Computed values

* C2H2 adsorbed on Ru(0001): rev-vdW-DF2 shortest C–Ru bond length between adsorbate and surface 2.14 angstrom, C–H bond length in the adsorbate 1.10 angstrom, C–C bond distance in the adsorbate 1.43 angstrom